DFT results

Al4AsPSb2 [P2/m, no. 10] / DFT-r2SCAN / density of states within about 0.4 eV of the Fermi energy 0.322 states/eV per atom / Al2AsSb–Al2PSb mixing energy (R-3m endmembers as reference) 3.853 meV per atom
ZnIrMnTi, (110) surface slab, slab thickness of about 8 Å / DFT-PBEsol / density of states within about 0.2 eV of the Fermi energy 0.750 states/eV per atom / spin polarization near the Fermi level -43.72 % / maximum spin magnetic moment on a single atom 3.466 μB
AlAg4 [I4/m, no. 87], (110) surface plane, thickness t = 9.0 Å / HISS (remark: doubtful) / density of states within about 0.2 eV of the Fermi energy 0.263 states/eV per atom
Sb3Te2Se2 [C2/m, no. 12], (110) surface plane, thickness t = 12.2 Å / optB88-vdW / density of states within about 0.2 eV of the Fermi energy 0.275 states/eV per atom
Pt2Co3Fe3 [Fmmm, no. 69] / DFT-PBEsol / magnetic moment per atom 1.70 μ_B/atom
NbScSi [P4/nmm, no. 129] / DFT-HSE06 / computed band gap 0.00 eV
NaRbO [P4/nmm, no. 129], (100) surface plane, thickness t = 10.1 Å / DFT-r2SCAN / valence band maximum below the vacuum level 2.50 eV
HgCd2SnSe4 [I-4, no. 82] / DFT-r2SCAN / V/N 31.3 Å³/atom